First-principles data

gas-phase reaction CH3CH2OH + Si(O)(OSiH3)3 → CH3CHOH + Si(OH)(OSiH3)3, second reactant: a molecular model of a non-bridging oxygen, which is an Si-O radical; surface modeled: silica by ωB97X-D3(BJ) → O-H distance (new bond in the second product) 0.96 Å, O-H Mayer bond order (new bond in the second product) 0.93, Hirshfeld charge on the O at the reaction site in the second product -0.31 e
a Si dangling bond (backed by three O) near the interface of SiO2 on Si(001) (model 2), 2.6 Å into the amorphous SiO2 from interface 1, total charge 0, reaction: Si-H + HCl → Si-Cl + H2 by HSE06 + transition-state theory with a kT/h prefactor (remark: one path at one site in one model; not checked against measurements) → log10 of the zero-point-corrected forward rate per second (at 125 °C) -11.5, log10 of the zero-point-corrected forward rate per second (at 400 °C) -1.3, log10 of the zero-point-corrected reverse rate per second (at 125 °C) -17.4, log10 of the zero-point-corrected reverse rate per second (at 400 °C) -4.8
low-density amorphous structure of InGaZnO4 at 5.24 grams per cubic centimetre, In atom (bonded to 5 O; 3.91 Å from the defect) at interstitial H (charge -1; as H on metal; nearest metals Zn at 1.8 Å, In at 1.9 Å, In at 2.8 Å, Ga at 2.8 Å and In at 3.1 Å) by LAK on r2SCAN geometries (remark: such values missed their lab check, which had only other elements; a learned potential made the glass; usually not the lowest form at this charge) → quadrupole coupling C_Q of ¹¹⁵In 254 MHz
bare (111) face of copper, reaction HfCp(NMe2)3 → Hf(C5H5)(NMe2)2* + NMe2* (HfCp(NMe2)3 = (cyclopentadienyl)tris(dimethylamido)hafnium) at a full inhibitor layer of iodoethane (bound by EtI → C2H5* + I*; 2.7 per nm²), lateral cell area 1.48 nm², under 10 Pa of gas by transition-state theory on rev-vdW-DF2//r2SCAN+rVV10 (remark: not checked against measurements; a structure isn't fully relaxed; from a constrained structure, not a true saddle; the inhibitors move aside, over an unknown barrier; with estimated vibrations) → log10 of the rate constant of the reaction from the adsorbed state in s⁻¹ (250 °C) -9.4
amorphous In-Ga-Zn oxide (In:Ga:Zn = 1:2:1), Ga atom (bonded to 5 O at 1.82 to 2.18 Å), defect-free, quenched sample 2 by HSE06 on r2SCAN geometries (remark: such values missed their lab check; a learned potential made the glass) → quadrupole coupling C_Q of ⁷¹Ga -31.3 MHz
amorphous indium gallium zinc oxide with an atomic ratio of In:Ga:Zn = 3:1:2, Ga atom (bonded to 4 O; 2.55 Å from the defect) at interstitial H (charge -1; as a hydroxyl; nearest metals In at 2.4 Å, In at 2.5 Å, Ga at 2.6 Å, Zn at 2.7 Å and Zn at 2.8 Å) by LAK on r2SCAN geometries (remark: such values missed their lab check; a learned potential made the glass; metals trap two of the electrons, and in HSE06 such forms are almost never as stable as charge +1) → quadrupole coupling C_Q of ⁷¹Ga -12.4 MHz
MoO2I2_ads → MoOI2_ads + O_ads on silicon-terminated Mo5Si3(110) by RPBE//rev-vdW-DF2 (remark: this method puts whole depositions too far uphill) → reaction energy (each species adsorbed separately) -0.91 eV
the reaction CH3NCH2* → CH3NCH* + H* on Ni/Si-terminated NiSi(010) (axes b < a < c) by rev-vdW-DF2 (remark: not checked against measurements) → reaction energy (each species adsorbed separately) 0.23 eV
SiHOC(CH3)(CHC(CH3)(O))* → SiOC(CH3)(CHC(CH3)(O))* + H* on Mo(110) by harmonic transition-state theory on rev-vdW-DF2 (remark: this method missed its lab check on barriers) → log10 of the forward rate constant in s⁻¹ (200 °C) 9.9, log10 of the forward rate constant in s⁻¹ (300 °C) 10.4, log10 of the forward rate constant in s⁻¹ (400 °C) 10.8, log10 of the backward rate constant in s⁻¹ (300 °C, per site at unit coverages) 8.5
gas-phase reaction Al(CH3CH(CH3)O)Cl2 → Al(CH3)Cl2 + CH3CHO by ωB97M(2)//PBE0-D3(BJ) (remark: the same calculation in ωB97M-V missed its lab check on main-group barriers; the saddle lies below the separated products) → activation enthalpy at 298 K (one step) 147.5 kJ/mol
Si(100)-(2×1):Cl with one Cl on each dimer atom, etch step (*Ge)(*Si)(*SiCl)SiCl → the surface without it + SiCl2(g) (SiCl2 leaving, with its neighbour's Cl; Ge in place of one of the site's Si neighbours), 1.18 nm² slab cell by transition-state theory on RPBE//r2SCAN+rVV10 (remark: r2SCAN+rVV10 missed its lab check on barriers; for the first to leave a perfect terrace; the products lie above the transition state) → log10 of the rate constant of crossing the barrier in s⁻¹ (25 °C) -55.5, log10 of the rate constant of crossing the barrier in s⁻¹ (250 °C) -25.3, log10 of the rate constant of crossing the barrier in s⁻¹ (600 °C) -9.2
the aqueous cleavage of the Si-N bond of Si(NH2)F2-NHSiH3 (a cluster model of silicon nitride) by OH⁻, 3 further explicit waters, etchant at 1 mol/L, associative path by ωB97M-V/C-PCM//B3LYP-D4 (remark: this method missed its lab check) → Gibbs energy of the product complex relative to the separated reactants (25 °C) -70.4 kJ/mol
reactant complex of the gas-phase abstraction Ir(EtCp)(cod) + OH → Ir(cyclo[C(CHCH3)CHCHCHCH])(cod) + H2O, doublet; cod: 1,5-cyclooctadiene by ωB97X-D3(BJ) → entropy at 298 K and 1 bar relative to the separated reactants -146.7 J/(mol K), Ir-O distance (additional bond between the two reactants) 1.96 Å, Ir-O Mayer bond order (additional bond between the two reactants) 0.91, total Hirshfeld charge on the first reactant's atoms 0.26 e, net spin population on the first reactant's atoms 0.90
α-cristobalite SiO2(101) with 4.9 Q³ silanols/nm², N atom (in C2H8NSi; bonded to 2 C and Si; accepting an H bond from O) of the adsorbed product of the step O-SiH(NMe2)2* → O-SiH2(NMe2)* + MeN=CH2 (earlier: SiH(NMe2)3 binds at O-H and loses NMe2 as HNMe2), 0.61 nm⁻² coverage by HSE06 ΔSCF on r2SCAN+rVV10 geometries (remark: its lab check passed, but had no case like this; the product may have lower forms) → core-level N 1s binding energy (from the vacuum level of the adsorbate-free surface, calibrated to one measured line) 404.86 eV
the reaction 2 Ni2Si(s) + Si2H6(g) → 4 NiSi(s) + 3 H2(g) by r2SCAN+rVV10//rev-vdW-DF2 (remark: not checked against measurements) → electronic reaction energy -1.14 eV, reaction free energy with each gas at 1 bar (200 °C) -2.08 eV, reaction free energy with each gas at 1 bar (300 °C) -2.25 eV, reaction free energy with each gas at 1 bar (400 °C) -2.43 eV
monoclinic (P21/c) ZrO2 with Bi on 12.5% of the cation sites and compensating vacancies on 3.12% of the O sites, stress-free, one quasi-random Zr28Bi4O62 cell by r2SCAN+rVV10 (remark: the monoclinic phase is strongly distorted) → density 6.252 g/cm³, effective polar phonon frequency 317 cm-1
amorphous indium zinc oxide with an atomic In:Zn ratio of 1:1, O atom (neighbours Zn at 1.91 Å (which has 4 O), Zn at 1.97 Å (3 O), In at 2.18 Å (5 O), In at 2.48 Å (6 O); 3.02 Å from the defect) at interstitial H (charge -1; as H on metal; nearest metals Zn at 1.6 Å, Zn at 1.8 Å, In at 2.6 Å, In at 2.8 Å and Zn at 3.2 Å) by LAK on r2SCAN geometries (remark: such values missed their lab check; a learned potential made the glass; usually not the lowest form at this charge; includes a lasting rearrangement of the glass) → quadrupole coupling C_Q of ¹⁷O 2.23 MHz, field-gradient asymmetry η 0.64
SnO2(110) (rutile, fluorinated, F coverage 9.3 nm⁻²), reaction Sn* + 4 F* + 2 HCOOH(g) → Sn vacancy + SnF2(HCOO)2(g) + 2 HF(g) at a top Sn atom (originally bonded to 5 O and 1 F), 1.29 nm² slab cell by rev-vdW-DF2//r2SCAN+rVV10 (remark: r2SCAN+rVV10 missed its lab check on which materials etch; sensitive to the slab's thickness) → overall reaction energy per atom removed 4.24 eV
amorphous indium gallium zinc oxide with an atomic ratio of In:Ga:Zn = 5:1:3, O atom (bonded to 1 In, 1 Ga and 2 Zn; 2.86 Å from the defect) at an O vacancy (charge +2; the missing O was bonded to 2 In, 1 Ga and 1 Zn; nearest metals In at 2.3 Å, In at 2.3 Å, Zn at 2.5 Å, Ga at 2.9 Å and In at 3.3 Å) by HSE06 on r2SCAN geometries (remark: such values missed their lab check; a learned potential made the glass; the structure isn't a minimum in HSE06; includes a lasting rearrangement of the glass) → quadrupole coupling C_Q of ¹⁷O 3.21 MHz
In-doped SiGe (F-43m, 3.7×10²⁰ cm⁻³, 1.56% of Si sites substituted), non-SOC calculation, ordered alloy host at its undoped r2SCAN lattice constants, periodic neutral impurity array by TASK on r2SCAN geometries (remark: the same calculation in HSE06 missed its lab check) → calculated change in the band gap (undoped host with as many holes in jellium) 0.009 eV, optical effective mass (undoped host with as many holes in jellium) 0.273 m_e, unscreened plasma energy (undoped host with as many holes in jellium) 1.36 eV
gaseous TiF4, name: titanium tetrafluoride by ωB97M-V//ωB97X-D3(BJ) (remark: not checked against measurements) → adiabatic ionization energy 14.38 eV, vertical electron affinity 0.69 eV, adiabatic electron affinity 1.76 eV, anion vertical detachment energy 2.74 eV
amorphous indium zinc oxide with an atomic In:Zn ratio of 2:1, In atom (neighbours O at 2.12, 2.14, 2.16 and 2.17 Å; nearest metal In at 3.04 Å; 4.9 Å from the defect) with the most spin in its sphere at an O vacancy holding one H (charge 0; as H on metal; the missing O was bonded to 4 In; nearest metals In at 2.0 Å, In at 2.2 Å, In at 2.2 Å, In at 2.7 Å and Zn at 3.6 Å) by LAK on r2SCAN geometries (remark: a learned potential made the glass; it may ionize in a larger cell; this form is never the stable one in HSE06) → net s spin on the atom (in its PAW sphere) 0.073 electrons, net p spin on the atom (in its PAW sphere) 0.055 electrons, net d spin on the atom (in its PAW sphere) 0.006 electrons
wurtzite Al0.67Sc0.33N doped with 16.7% Y on the cation sites, (0001) growth plane, -1% biaxial strain, one quasi-random Al24Sc16Y8N48 simulation cell, free of domain walls by r²SCAN (remark: the same calculation in r2SCAN+rVV10 missed its lab check) → piezoelectric constant d33,f of a clamped film (along its normal) 13.59 pm/V
an O vacancy with added N near the interface of amorphous HfO2 on amorphous InGaZn4O7, 1.0 Å into the amorphous HfO2 from interface 1 by r²SCAN (remark: one site in one model; a metastable level in HSE06; the glass itself may hold the carrier; the same calculation in HSE06 missed its lab check) → transition level above valence band of amorphous InGaZn4O7 (0/-1) 1.27 eV
non-crystalline Si3N4 with 4.3 surface NH2 and 4.3 surface NH per square nanometer, reaction [C4H8O]* + Mo(PhEt)2 → [C4H8O]Mo(PhEt)* + PhEt (Mo(PhEt)2 = bis(ethylbenzene)molybdenum) at a full inhibitor layer of butanal (bound by butanal → C4H8O*; 0.9 per nm²), lateral cell area 1.16 nm², under 10 Pa of gas by transition-state theory on ωB97M-V//r2SCAN+rVV10 (remark: not checked against measurements; crowded by its periodic images; from a constrained structure, not a true saddle; its edge-sharing tetrahedra may be unusually reactive; one patch of a glass that a learned potential made; the slab has a lower form; with estimated vibrations) → log10 of the net rate per site in s⁻¹, ignoring competing reactions (150 °C) -18.2, log10 of the net rate per site in s⁻¹, ignoring competing reactions (250 °C) -15.0, log10 of the net rate per site in s⁻¹, ignoring competing reactions (350 °C) -13.1
atomic Cl adlayer on Co(0001), slab cell with a surface area of 0.85 nm² by optB88-vdW//rev-vdW-DF2 (remark: not checked against measurements) → mean formation energy per adsorbate (1.2 per nm², against Cl2(g)) -2.37 eV, mean formation energy per adsorbate (2.4 per nm², against Cl2(g)) -2.36 eV, mean formation energy per adsorbate (4.7 per nm², against Cl2(g)) -2.35 eV, mean formation energy per adsorbate (5.9 per nm², against Cl2(g)) -2.32 eV, mean formation energy per adsorbate (7.1 per nm², against Cl2(g)) -2.27 eV, mean formation energy per adsorbate (8.2 per nm², against Cl2(g)) -2.20 eV
Pb2Pt in I4/mcm, no. 140, r2SCAN-optimized geometry by LAK → mean Fermi velocity 7.90 ×10⁵ m/s
interstitial Sn in amorphous W2C, relaxed from the largest voids, site-averaged by r²SCAN (remark: not checked against measurements; a learned potential made the glass) → solution energy (against bulk Sn) 2.38 eV
amorphous indium gallium zinc oxide with an atomic ratio of In:Ga:Zn = 3:1:1, O atom (bonded to 4 In at 2.15 to 2.30 Å), defect-free quenched configuration #2 by r²SCAN (remark: such values missed their lab check; a learned potential made the glass) → quadrupole coupling C_Q of ¹⁷O 3.63 MHz, field-gradient asymmetry η 0.21
Si0.5Ge0.5(100)-(2×1), with one H on each dimer atom, band of the symmetric Si-C stretch of CH3 bonded to Si (one mode per cell) at the reacting site after the step Si-H* + SiMe3(NMe2) → Si-SiMe3* + HNMe2, 1.2 nm² cell by PBEsol (remark: not checked against measurements; one random arrangement of the alloy; the product may have lower forms; rough, from few k-points) → infrared intensity (per cell, summed over both in-plane directions) 6.7 km/mol
Al in place of one Co atom 2.1 Å below the Al/Co-terminated CoAl(110) surface by r2SCAN+rVV10 on rescaled rev-vdW-DF2 geometries (remark: the same calculation in rev-vdW-DF2 missed its lab check on pure metals; the slab may have a lower magnetic state) → substitution energy (Al taken from solid Al, Co returned to ferromagnetic solid Co) 0.86 eV, segregation energy (from the like site 4.1 Å deep, negative if this site is favored) -0.88 eV
isolated neutral Sc–Sn atom pair, most stable electronic state found within the spin-unrestricted approach by scalar-relativistic Hartree-Fock (remark: unlike r2SCAN's) → net number of unpaired spins (0.25 Å apart) 3, net number of unpaired spins (1.2 Å apart) 5, net number of unpaired spins (2 Å apart) 3, net number of unpaired spins (2.2 Å apart) 3, net number of unpaired spins (2.4 Å apart) 3